Computed values

When Sr<sub>3</sub>SeTe<sub>2</sub> in P-3m1, trigonal is calculated with GLLB-SC, the calculated E<sub>gap</sub> is 3.57 eV.

We ran r2SCAN on ScAg<sub>2</sub>BSe<sub>4</sub> in I-4, tetragonal and found that its calculated E<sub>gap</sub> is 1.63 eV.

When Fe3Ni5 in P2/m is calculated with HSE06, the calculated E<sub>gap</sub> is 0.00 eV.

We ran r2SCAN on InRuSc<sub>2</sub> in P4/mmm, tetragonal (under 1.5 GPa) and found that its calculated E<sub>gap</sub> is 0.00 eV.

When CdGeI<sub>4</sub> in P2/m, monoclinic is calculated with RS-DDH+SOC, the calculated E<sub>gap</sub> is 2.54 eV.

When RuYNaH<sub>6</sub> in F-43m, cubic ((111)-plane biaxial strain: -0.8%) is calculated with PBEsol+DMFT, the calculated E<sub>gap</sub> is 2.67 eV.

We ran HSE03 on La6Al2O in Fm-3m and found that its calculated E<sub>gap</sub> is 0.00 eV.

When In2Al3As3P2 in R3m is calculated with HSE06, the calculated E<sub>gap</sub> is 2.14 eV.

When InSc<sub>3</sub>Cd<sub>2</sub>O<sub>8</sub> in R-3m, rhombohedral ((0001)-plane biaxial strain: -1.2%) is calculated with MN15-L, the calculated E<sub>gap</sub> is 3.01 eV.

We ran HISS on Ni2Li in P-3m1 and found that its calculated E<sub>gap</sub> is 0.00 eV.

We ran LDA on Cd3ZnTe3S in Pmm2 (+2% uniaxial strain along [001]) (remark: doubtful: the gap is so narrow that the bands may be crossed or inverted) and found that its calculated E<sub>gap</sub> is 0.09 eV.

When Ti3W in Immm is calculated with HSE06, the calculated E<sub>gap</sub> is 0.00 eV.

When titanium orthosilicate in I-4, tetragonal ((001)-plane biaxial strain: -1%) is calculated with HSE06, the calculated E<sub>gap</sub> is 5.88 eV.

When In<sub>4</sub>BP<sub>5</sub> in I-4m2, tetragonal is calculated with HSE06, the calculated E<sub>gap</sub> is 0.94 eV.

We ran DD-RSH-CAM on PbMgF<sub>6</sub> in Fm-3m, cubic and found that its calculated E<sub>gap</sub> is 9.74 eV.

We ran HSE06 on RuBaF<sub>6</sub> in R-3m, rhombohedral and found that its calculated E<sub>gap</sub> is 2.43 eV.

When CuPtS<sub>2</sub> in Pmna, orthorhombic is calculated with MS-PBEl, the calculated E<sub>gap</sub> is 0.00 eV.

When AlTiN<sub>2</sub> in P4/mmm, tetragonal is calculated with HSE06, the calculated E<sub>gap</sub> is 0.00 eV.

When Ga<sub>4</sub>Te<sub>3</sub>Se in P3m1, trigonal (under 6 GPa) is calculated with HSE06+D3(BJ), the calculated E<sub>gap</sub> is 0.42 eV.

When PbMg<sub>2</sub>SiP<sub>4</sub> in I-4, tetragonal is calculated with HSE06, the calculated E<sub>gap</sub> is 1.63 eV.

We ran HSE06 on Ca2SnGeSe4 in P2/m (-0.75% biaxial strain in the (001) plane) and found that its calculated E<sub>gap</sub> is 1.53 eV.

When HgCaF<sub>4</sub> in P4/mmm, tetragonal is calculated with HSE06, the calculated E<sub>gap</sub> is 4.40 eV.

When ZnMgSe<sub>2</sub> in R-3m, rhombohedral is calculated with HSE06, the calculated E<sub>gap</sub> is 1.23 eV.

We ran HISS on LaCaBa<sub>2</sub>Sb<sub>2</sub> in P-4m2, tetragonal and found that its calculated E<sub>gap</sub> is 0.00 eV.